Relaxed structures from a DFT study of O on N's site at the coherent twin boundary through the cations on (111) in HfN (Fm-3m)

They can include metastable forms and reference structures, such as a clean host or a free molecule. Learned potentials proposed many of the starting structures, and made any amorphous part.

A guest at one site (Hf126N125O), relaxed in r2SCAN:
252
Lattice="9.6 0 0 -4.8 8.3139 0 0 0 36.7369" pbc="T T T"
Hf 1.6 0.924 1.246
Hf 4.8 0.918 1.242
Hf 8 0.924 1.246
Hf 0 3.699 1.237
Hf 3.195 3.698 1.242
Hf 6.405 3.698 1.242
Hf -1.597 6.464 1.237
Hf 1.597 6.464 1.237
Hf 4.8 6.466 1.246
N 0 1.851 2.536
N 3.207 1.852 2.535
N 6.393 1.852 2.535
N -1.599 4.62 2.547
N 1.599 4.62 2.547
N 4.8 4.611 2.535
N -3.197 7.388 2.536
N 0 7.388 2.547
N 3.197 7.388 2.536
Hf 3.19 0.007 3.849
Hf 6.41 0.007 3.849
Hf 1.601 2.759 3.849
Hf 7.999 2.759 3.849
Hf 3.211 5.547 3.849
Hf 6.389 5.547 3.849
Hf 0 0 3.855
Hf 4.8 2.771 3.855
Hf 0 5.543 3.868
N 1.599 0.923 5.186
N 4.8 0.919 5.176
N 8.001 0.923 5.186
N 0 3.706 5.173
N 3.196 3.697 5.176
N 6.404 3.697 5.176
N -1.591 6.461 5.173
N 1.591 6.461 5.173
N 4.8 6.468 5.186
Hf 0 1.906 6.411
Hf -3.149 7.361 6.411
Hf 3.149 7.361 6.411
Hf 3.197 1.846 6.47
Hf 6.403 1.846 6.47
Hf -1.607 4.615 6.48
Hf 1.607 4.615 6.48
Hf 4.8 4.623 6.47
Hf 0 7.399 6.48
O 0 0 7.703
N 3.182 0.002 7.738
N 6.418 0.002 7.738
N 1.593 2.754 7.738
N 4.8 2.771 7.731
N 8.007 2.754 7.738
N 0 5.543 7.73
N 3.211 5.557 7.738
N 6.389 5.557 7.738
Hf 4.8 0.926 9.121
Hf 0 3.689 9.122
Hf 3.202 3.694 9.121
Hf 6.399 3.694 9.121
Hf -1.605 6.469 9.122
Hf 1.605 6.469 9.122
Hf 1.624 0.937 9.154
Hf 7.976 0.937 9.154
Hf 4.8 6.439 9.154
N 0 0 10.478
N 3.201 0.006 10.517
N 6.399 0.006 10.517
N 1.606 2.769 10.517
N 4.8 2.771 10.518
N 7.994 2.769 10.517
N 0 5.543 10.511
N 3.205 5.539 10.517
N 6.395 5.539 10.517
Hf 0 1.841 11.768
Hf 3.204 1.85 11.781
Hf 6.396 1.85 11.781
Hf -1.601 4.618 11.773
Hf 1.601 4.618 11.773
Hf 4.8 4.614 11.781
Hf -3.205 7.393 11.768
Hf 0 7.391 11.773
Hf 3.205 7.393 11.768
N 1.6 0.924 13.068
N 4.8 0.923 13.07
N 8 0.924 13.068
N 0 3.694 13.063
N 3.2 3.695 13.07
N 6.4 3.695 13.07
N -1.601 6.467 13.063
N 1.601 6.467 13.063
N 4.8 6.466 13.068
Hf 0 0 14.4
Hf -1.599 2.773 14.398
Hf 1.599 2.773 14.398
Hf 4.8 2.771 14.4
Hf -3.198 5.543 14.398
Hf 0 5.543 14.397
Hf 3.198 5.543 14.398
Hf -1.599 8.312 14.398
Hf 1.599 8.312 14.398
N 0 1.847 15.702
N 3.199 1.847 15.702
N 6.401 1.847 15.702
N -1.599 4.619 15.702
N 1.599 4.619 15.702
N 4.8 4.62 15.702
N -3.2 7.39 15.702
N 0 7.389 15.702
N 3.2 7.39 15.702
Hf 1.6 0.924 16.997
Hf 4.8 0.924 16.998
Hf 8 0.924 16.997
Hf 0 3.695 16.996
Hf 3.201 3.695 16.998
Hf 6.399 3.695 16.998
Hf -1.6 6.467 16.996
Hf 1.6 6.467 16.996
Hf 4.8 6.467 16.997
N 0 0 18.307
N 3.2 0 18.307
N 6.4 0 18.307
N -1.6 2.771 18.307
N 1.6 2.771 18.307
N 4.8 2.771 18.309
N -3.2 5.543 18.307
N 0 5.543 18.306
N 3.2 5.543 18.307
Hf 0 1.848 19.618
Hf 3.199 1.847 19.618
Hf 6.401 1.847 19.618
Hf -1.599 4.619 19.618
Hf 1.599 4.619 19.618
Hf 4.8 4.62 19.618
Hf -3.2 7.39 19.618
Hf 0 7.389 19.618
Hf 3.2 7.39 19.618
N 1.6 0.924 20.913
N 4.8 0.924 20.912
N 8 0.924 20.913
N 0 3.694 20.914
N 3.2 3.695 20.912
N 6.4 3.695 20.912
N -1.601 6.467 20.914
N 1.601 6.467 20.914
N 4.8 6.466 20.913
Hf 0 0 22.216
Hf 3.201 0.001 22.216
Hf 6.399 0.001 22.216
Hf 1.601 2.772 22.216
Hf 4.8 2.771 22.217
Hf 7.999 2.772 22.216
Hf 0 5.543 22.214
Hf 3.2 5.541 22.216
Hf 6.4 5.541 22.216
N 0 1.847 23.547
N 3.199 1.847 23.548
N 6.401 1.847 23.548
N -1.599 4.619 23.548
N 1.599 4.619 23.548
N 4.8 4.62 23.548
N -3.2 7.39 23.547
N 0 7.389 23.548
N 3.2 7.39 23.547
Hf 1.6 0.924 24.842
Hf 4.8 0.924 24.841
Hf 8 0.924 24.842
Hf 0 3.694 24.841
Hf 3.201 3.695 24.841
Hf 6.399 3.695 24.841
Hf -1.601 6.467 24.841
Hf 1.601 6.467 24.841
Hf 4.8 6.466 24.842
N 0 0 26.097
N 3.2 0 26.098
N 6.4 0 26.098
N -1.6 2.772 26.098
N 1.6 2.772 26.098
N 4.8 2.771 26.099
N -3.2 5.542 26.098
N 0 5.543 26.098
N 3.2 5.542 26.098
Hf 0 1.848 27.488
Hf 3.2 1.848 27.488
Hf 6.4 1.848 27.488
Hf -1.6 4.619 27.488
Hf 1.6 4.619 27.488
Hf 4.8 4.619 27.488
Hf -3.2 7.39 27.488
Hf 0 7.39 27.488
Hf 3.2 7.39 27.488
N 0 0 28.875
N 3.199 0.001 28.878
N 6.401 0.001 28.878
N 1.6 2.77 28.878
N 4.8 2.771 28.88
N 8 2.77 28.878
N 0 5.543 28.88
N 3.201 5.543 28.878
N 6.399 5.543 28.878
Hf 1.598 0.923 30.145
Hf 4.8 0.923 30.14
Hf 8.002 0.923 30.145
Hf 0 3.693 30.138
Hf 3.199 3.695 30.14
Hf 6.401 3.695 30.14
Hf -1.602 6.467 30.138
Hf 1.602 6.467 30.138
Hf 4.8 6.469 30.145
N 3.204 1.85 31.429
N 6.396 1.85 31.429
N 0 1.852 31.431
N -1.599 4.619 31.432
N 1.599 4.619 31.432
N 4.8 4.615 31.429
N -3.196 7.388 31.431
N 0 7.389 31.432
N 3.196 7.388 31.431
Hf 0 0 32.755
Hf 3.197 0.003 32.76
Hf 6.403 0.003 32.76
Hf 1.601 2.767 32.76
Hf 4.8 2.771 32.761
Hf 7.999 2.767 32.76
Hf 0 5.543 32.761
Hf 3.204 5.544 32.76
Hf 6.396 5.544 32.76
N 1.598 0.922 34.07
N 4.8 0.92 34.065
N 8.002 0.922 34.07
N 0 3.697 34.064
N 3.197 3.697 34.065
N 6.403 3.697 34.065
N -1.598 6.465 34.064
N 1.598 6.465 34.064
N 4.8 6.469 34.07
Hf 3.203 1.849 35.362
Hf 6.397 1.849 35.362
Hf 0 1.852 35.362
Hf -1.6 4.619 35.369
Hf 1.6 4.619 35.369
Hf 4.8 4.616 35.362
Hf -3.196 7.388 35.362
Hf 0 7.39 35.369
Hf 3.196 7.388 35.362
N 0 0 36.669
N 3.197 0.003 36.673
N 6.403 0.003 36.673
N 1.601 2.767 36.673
N 4.8 2.771 36.678
N 7.999 2.767 36.673
N 0 5.543 36.669
N 3.204 5.544 36.673
N 6.396 5.544 36.673

A guest at one site (Hf126N125O), relaxed in r2SCAN:
252
Lattice="9.6 0 0 -4.8 8.3139 0 0 0 36.7369" pbc="T T T"
Hf 1.6 0.924 1.247
Hf 4.784 0.942 1.237
Hf 8.016 0.942 1.237
Hf -0.008 3.672 1.237
Hf 3.208 3.672 1.237
Hf -1.624 6.471 1.237
Hf 4.824 6.471 1.237
Hf 6.4 3.695 1.264
Hf 1.6 6.466 1.265
N 6.4 1.833 2.527
N -1.587 4.626 2.527
N 1.6 4.632 2.531
N 4.787 4.626 2.527
N 0.012 7.383 2.531
N 3.188 7.383 2.531
N 0.014 1.839 2.576
N 3.186 1.839 2.576
N -3.2 7.407 2.576
Hf 4.81 2.777 3.842
Hf 7.99 2.777 3.842
Hf 1.6 2.861 3.796
Hf 6.4 5.531 3.842
Hf -1.522 8.269 3.796
Hf 4.722 8.269 3.796
Hf 6.4 0.02 3.871
Hf -0.017 5.533 3.871
Hf 3.217 5.533 3.871
O 1.6 0.924 5.184
N 4.753 0.931 5.183
N 8.047 0.931 5.183
N 0.018 3.651 5.183
N 3.182 3.651 5.183
N 6.4 3.695 5.188
N -1.629 6.504 5.183
N 1.6 6.466 5.168
N 4.829 6.504 5.183
Hf 6.4 1.831 6.44
Hf -1.586 4.627 6.44
Hf 4.786 4.627 6.44
Hf -0.065 1.885 6.538
Hf 3.265 1.885 6.538
Hf 1.6 4.627 6.47
Hf -3.2 7.315 6.538
Hf 0.007 7.386 6.47
Hf 3.193 7.386 6.47
N 0.003 0.002 7.714
N 3.197 0.002 7.714
N 6.4 0.003 7.738
N 1.6 2.767 7.714
N 4.81 2.777 7.736
N 7.991 2.777 7.736
N -0.003 5.541 7.738
N 3.203 5.541 7.738
N 6.4 5.532 7.736
Hf 1.6 0.924 9.117
Hf 4.804 0.92 9.128
Hf 7.997 0.92 9.128
Hf 0.001 3.7 9.128
Hf 3.199 3.7 9.128
Hf 6.4 3.695 9.111
Hf -1.595 6.465 9.128
Hf 1.6 6.466 9.117
Hf 4.795 6.465 9.128
N 0.003 0.002 10.51
N 3.197 0.002 10.51
N -1.598 2.77 10.513
N 1.6 2.768 10.51
N 4.798 2.77 10.513
N -3.2 5.544 10.513
N 0.004 5.545 10.514
N 3.196 5.545 10.514
N 1.6 8.309 10.514
Hf -0.001 1.848 11.777
Hf 3.201 1.848 11.777
Hf 6.4 1.85 11.773
Hf -1.602 4.617 11.773
Hf 1.6 4.62 11.78
Hf 4.802 4.617 11.773
Hf -3.2 7.389 11.777
Hf 0.001 7.39 11.78
Hf 3.199 7.39 11.78
N 1.6 0.924 13.063
N 4.802 0.924 13.065
N 7.998 0.924 13.065
N -0.001 3.697 13.065
N 3.201 3.697 13.065
N 6.4 3.695 13.069
N -1.599 6.465 13.065
N 1.6 6.466 13.07
N 4.799 6.465 13.065
Hf 0.001 0.001 14.395
Hf 3.199 0.001 14.395
Hf 6.4 0 14.396
Hf -1.598 2.77 14.393
Hf 1.6 2.77 14.395
Hf 4.798 2.77 14.393
Hf -3.2 5.545 14.393
Hf 0 5.542 14.396
Hf 3.2 5.542 14.396
N -0.001 1.848 15.703
N 3.201 1.848 15.703
N 6.4 1.85 15.701
N -1.602 4.618 15.701
N 1.6 4.618 15.701
N 4.802 4.618 15.701
N -3.2 7.389 15.703
N -0.001 7.39 15.701
N 3.201 7.39 15.701
Hf 1.6 0.924 16.998
Hf 4.801 0.923 16.998
Hf 7.999 0.923 16.998
Hf 0.001 3.696 16.998
Hf 3.199 3.696 16.998
Hf 6.4 3.695 16.999
Hf -1.599 6.466 16.998
Hf 1.6 6.466 16.998
Hf 4.799 6.466 16.998
N 0.001 0 18.306
N 3.199 0 18.306
N 6.4 0 18.308
N -1.6 2.771 18.305
N 1.6 2.771 18.306
N 4.8 2.771 18.305
N -3.2 5.543 18.305
N 0 5.543 18.308
N 3.2 5.543 18.308
Hf -0.001 1.848 19.615
Hf 3.201 1.848 19.615
Hf 6.4 1.849 19.615
Hf -1.601 4.618 19.615
Hf 1.6 4.617 19.616
Hf 4.801 4.618 19.615
Hf -3.2 7.389 19.615
Hf -0.001 7.391 19.616
Hf 3.202 7.391 19.616
N 1.6 0.924 20.91
N 4.801 0.923 20.912
N 7.999 0.923 20.912
N 0 3.696 20.912
N 3.2 3.696 20.912
N 6.4 3.695 20.914
N -1.599 6.466 20.912
N 1.6 6.466 20.91
N 4.799 6.466 20.912
Hf 0.001 0 22.218
Hf 3.199 0 22.218
Hf -1.598 2.77 22.216
Hf 1.6 2.77 22.218
Hf 4.798 2.77 22.216
Hf -3.2 5.545 22.216
Hf 0.001 5.543 22.219
Hf 3.199 5.543 22.219
Hf 1.6 8.313 22.219
N -0.001 1.848 23.548
N 3.201 1.848 23.548
N 6.4 1.85 23.546
N -1.602 4.618 23.546
N 1.6 4.619 23.548
N 4.802 4.618 23.546
N -3.2 7.389 23.548
N 0 7.39 23.548
N 3.2 7.39 23.548
Hf 1.6 0.924 24.833
Hf 4.8 0.923 24.838
Hf 8 0.923 24.838
Hf 0 3.696 24.838
Hf 3.2 3.696 24.838
Hf 6.4 3.695 24.842
Hf -1.599 6.466 24.838
Hf 1.6 6.466 24.839
Hf 4.799 6.466 24.838
N 0.002 0.001 26.1
N 3.198 0.001 26.1
N 6.4 0 26.1
N -1.599 2.771 26.098
N 1.6 2.769 26.1
N 4.799 2.771 26.098
N -3.2 5.544 26.098
N 0 5.543 26.1
N 3.2 5.543 26.1
Hf -0.001 1.848 27.489
Hf 3.201 1.848 27.489
Hf 6.4 1.847 27.489
Hf -1.6 4.619 27.489
Hf 1.6 4.618 27.489
Hf 4.8 4.619 27.489
Hf -3.2 7.389 27.489
Hf 0 7.39 27.489
Hf 3.2 7.39 27.489
N 6.4 0 28.88
N 1.6 2.776 28.884
N 4.803 2.773 28.876
N 7.997 2.773 28.876
N 0 5.543 28.88
N 3.2 5.543 28.88
N 6.4 5.539 28.876
N -1.596 8.312 28.884
N 4.796 8.312 28.884
Hf 1.6 0.924 30.117
Hf 4.803 0.93 30.138
Hf 7.997 0.93 30.138
Hf -0.007 3.695 30.138
Hf 3.207 3.695 30.138
Hf -1.604 6.46 30.138
Hf 1.6 6.466 30.132
Hf 4.804 6.46 30.138
Hf 6.4 3.695 30.151
N 0.011 1.841 31.434
N 3.189 1.841 31.434
N 6.4 1.834 31.428
N -1.588 4.625 31.428
N 1.6 4.62 31.427
N 4.788 4.625 31.428
N -3.2 7.403 31.434
N 0.001 7.389 31.427
N 3.199 7.389 31.427
Hf 6.4 0.002 32.768
Hf 1.6 2.782 32.767
Hf 4.813 2.779 32.753
Hf 7.987 2.779 32.753
Hf -0.002 5.542 32.768
Hf 3.202 5.542 32.768
Hf 6.4 5.527 32.753
Hf -1.591 8.309 32.767
Hf 4.791 8.309 32.767
N 1.6 0.924 34.048
N 4.793 0.932 34.065
N 8.007 0.932 34.065
N -0.003 3.685 34.065
N 3.203 3.685 34.065
N 6.4 3.695 34.085
N -1.61 6.469 34.065
N 1.6 6.466 34.059
N 4.81 6.469 34.065
Hf 0.008 1.843 35.37
Hf 3.192 1.843 35.37
Hf 6.4 1.834 35.359
Hf -1.589 4.625 35.359
Hf 1.6 4.626 35.352
Hf 4.789 4.625 35.359
Hf -3.2 7.4 35.37
Hf 0.006 7.387 35.352
Hf 3.194 7.387 35.352
N 1.6 2.785 36.667
N 4.816 2.781 36.656
N 7.984 2.781 36.656
N 0.004 5.545 36.684
N 3.196 5.545 36.684
N 6.4 5.524 36.656
N -1.588 8.307 36.667
N 1.6 8.309 36.684
N 4.788 8.307 36.667

A guest at one site (Hf126N125O), relaxed in r2SCAN with forces of up to 0.11 eV/Å left:
252
Lattice="9.6 0 0 -4.8 8.3139 0 0 0 36.7369" pbc="T T T"
Hf 1.537 0.887 1.189
Hf 4.863 0.887 1.189
Hf -0.002 3.696 1.241
Hf 6.402 3.696 1.241
Hf 3.2 3.768 1.189
Hf -1.6 6.464 1.241
Hf 8 0.938 1.262
Hf 1.588 6.459 1.262
Hf 4.813 6.459 1.262
O 3.2 1.848 2.534
N 0.031 1.85 2.541
N 6.369 1.85 2.541
N 1.613 4.59 2.541
N 4.787 4.59 2.541
N -3.182 7.416 2.541
N -0.018 7.416 2.541
N 3.2 7.39 2.539
N -1.6 4.619 2.56
Hf 8 2.749 3.835
Hf 0.02 5.554 3.835
Hf 6.381 5.554 3.835
Hf 0.004 0.002 3.853
Hf 6.396 0.002 3.853
Hf 1.543 2.804 3.906
Hf 4.857 2.804 3.906
Hf 3.2 5.538 3.853
Hf -1.6 8.248 3.906
N 1.601 0.924 5.168
N 4.799 0.924 5.168
N 8 0.93 5.189
N -0.012 3.702 5.179
N 3.2 3.694 5.168
N 6.412 3.702 5.179
N -1.6 6.453 5.179
N 1.595 6.463 5.189
N 4.805 6.463 5.189
Hf 0.01 1.839 6.476
Hf 3.2 1.848 6.452
Hf 6.39 1.839 6.476
Hf -1.6 4.619 6.457
Hf 1.612 4.615 6.476
Hf 4.788 4.615 6.476
Hf -3.203 7.403 6.476
Hf 0.003 7.403 6.476
Hf 3.2 7.39 6.458
N -1.6 2.772 7.73
N 1.599 2.772 7.74
N 4.801 2.772 7.74
N -3.2 5.542 7.73
N 0 5.542 7.73
N 3.2 5.55 7.743
N -1.6 8.313 7.74
N 1.607 8.31 7.743
N 4.793 8.31 7.743
Hf 1.602 0.925 9.126
Hf 4.798 0.925 9.126
Hf 8 0.925 9.126
Hf -0.003 3.697 9.128
Hf 3.2 3.693 9.126
Hf 6.403 3.697 9.128
Hf -1.6 6.463 9.128
Hf 1.599 6.466 9.126
Hf 4.801 6.466 9.126
N 0 0 10.519
N 6.4 0 10.519
N -1.6 2.771 10.515
N 1.599 2.772 10.516
N 4.801 2.772 10.516
N -3.201 5.543 10.515
N 0.001 5.543 10.515
N 3.2 5.543 10.519
N -1.6 8.313 10.516
Hf 0 1.848 11.769
Hf 3.2 1.848 11.774
Hf 6.4 1.848 11.769
Hf -1.6 4.619 11.772
Hf 1.6 4.618 11.769
Hf 4.8 4.618 11.769
Hf -3.2 7.39 11.769
Hf 0 7.39 11.769
Hf 3.2 7.39 11.769
N 1.599 0.923 13.066
N 4.801 0.923 13.066
N 8 0.923 13.066
N 0.002 3.694 13.064
N 3.2 3.696 13.066
N 6.398 3.694 13.064
N -1.6 6.469 13.064
N 1.6 6.466 13.066
N 4.8 6.466 13.066
Hf 0 0 14.398
Hf 6.4 0 14.398
Hf -1.6 2.774 14.397
Hf 1.599 2.772 14.399
Hf 4.801 2.772 14.399
Hf -3.198 5.541 14.397
Hf -0.002 5.541 14.397
Hf 3.2 5.542 14.398
Hf -1.6 8.313 14.399
N -0.001 1.846 15.701
N 3.2 1.848 15.697
N 6.401 1.846 15.701
N -1.6 4.619 15.703
N 1.601 4.62 15.701
N 4.799 4.62 15.701
N -3.202 7.39 15.701
N 0.002 7.39 15.701
N 3.2 7.39 15.7
Hf 1.603 0.925 16.995
Hf 4.797 0.925 16.995
Hf 8 0.924 16.995
Hf 0.001 3.695 16.994
Hf 3.2 3.692 16.995
Hf 6.399 3.695 16.994
Hf -1.6 6.467 16.994
Hf 1.6 6.466 16.995
Hf 4.8 6.466 16.995
N 0 0 18.305
N 6.4 0 18.305
N -1.6 2.772 18.305
N 1.599 2.772 18.308
N 4.801 2.772 18.308
N -3.199 5.542 18.305
N -0.001 5.542 18.305
N 3.2 5.543 18.305
N -1.6 8.312 18.308
Hf -0.001 1.847 19.617
Hf 3.2 1.848 19.616
Hf 6.401 1.847 19.617
Hf -1.6 4.619 19.617
Hf 1.6 4.62 19.617
Hf 4.8 4.62 19.617
Hf -3.201 7.39 19.617
Hf 0.001 7.39 19.617
Hf 3.2 7.39 19.619
N 1.602 0.925 20.911
N 4.798 0.925 20.911
N 8 0.924 20.912
N 0.001 3.695 20.91
N 3.2 3.693 20.911
N 6.399 3.695 20.91
N -1.6 6.467 20.91
N 1.6 6.466 20.912
N 4.8 6.466 20.912
Hf 0.001 0 22.213
Hf 6.399 0 22.213
Hf -1.6 2.773 22.214
Hf 1.599 2.772 22.215
Hf 4.801 2.772 22.215
Hf -3.199 5.542 22.214
Hf -0.001 5.542 22.214
Hf 3.2 5.542 22.213
Hf -1.6 8.313 22.215
N 0 1.846 23.546
N 3.2 1.848 23.546
N 6.4 1.846 23.546
N -1.6 4.619 23.547
N 1.602 4.62 23.546
N 4.798 4.62 23.546
N -3.202 7.391 23.546
N 0.002 7.391 23.546
N 3.2 7.39 23.547
Hf 1.6 0.924 24.842
Hf 4.8 0.924 24.842
Hf 8 0.925 24.841
Hf 0 3.695 24.837
Hf 3.2 3.695 24.842
Hf 6.4 3.695 24.837
Hf -1.6 6.466 24.837
Hf 1.599 6.466 24.841
Hf 4.801 6.466 24.841
N 0 0 26.096
N 6.4 0 26.096
N -1.6 2.772 26.097
N 1.598 2.772 26.096
N 4.802 2.772 26.096
N -3.199 5.542 26.097
N -0.001 5.542 26.097
N 3.2 5.543 26.096
N -1.6 8.312 26.096
Hf 0 1.847 27.486
Hf 3.2 1.848 27.485
Hf 6.4 1.847 27.486
Hf -1.6 4.619 27.485
Hf 1.601 4.619 27.486
Hf 4.799 4.619 27.486
Hf -3.2 7.391 27.486
Hf 0 7.391 27.486
Hf 3.2 7.39 27.486
N 3.2 0.002 28.878
N 6.401 -0.001 28.875
N 9.599 -0.001 28.875
N 1.602 2.77 28.878
N 4.798 2.77 28.878
N 8 2.768 28.877
N 0.003 5.544 28.877
N 3.2 5.544 28.875
N 6.397 5.544 28.877
Hf 1.596 0.921 30.141
Hf 4.804 0.921 30.141
Hf 8 0.917 30.148
Hf -0.001 3.695 30.13
Hf 3.2 3.7 30.141
Hf 6.401 3.695 30.13
Hf -1.6 6.466 30.13
Hf 1.606 6.47 30.148
Hf 4.794 6.47 30.148
N 3.2 1.848 31.423
N 0.005 1.857 31.43
N 6.395 1.857 31.43
N -1.6 4.619 31.436
N 1.594 4.61 31.43
N 4.806 4.61 31.43
N -3.189 7.39 31.43
N -0.011 7.39 31.43
N 3.2 7.39 31.423
Hf 3.2 0.007 32.765
Hf 1.606 2.768 32.765
Hf 4.794 2.768 32.765
Hf 8 2.758 32.76
Hf 0.012 5.549 32.76
Hf 6.388 5.549 32.76
Hf 3.2 5.556 32.75
Hf 1.612 8.307 32.75
Hf 4.788 8.307 32.75
N 1.596 0.921 34.06
N 4.804 0.921 34.06
N 8 0.925 34.077
N -0.013 3.703 34.052
N 3.2 3.7 34.06
N 6.413 3.703 34.052
N -1.6 6.451 34.052
N 1.599 6.466 34.077
N 4.801 6.466 34.077
Hf 3.2 1.848 35.373
Hf 0.013 1.859 35.359
Hf 6.387 1.859 35.359
Hf -1.6 4.619 35.376
Hf 1.596 4.602 35.359
Hf 4.804 4.602 35.359
Hf -3.184 7.395 35.359
Hf -0.016 7.395 35.359
Hf 3.2 7.39 35.376
N 3.2 0.011 36.692
N 1.609 2.766 36.692
N 4.791 2.766 36.692
N 8 2.763 36.665
N 0.007 5.547 36.665
N 6.393 5.547 36.665
N 3.2 5.557 36.668
N 1.612 8.307 36.668
N 4.788 8.307 36.668
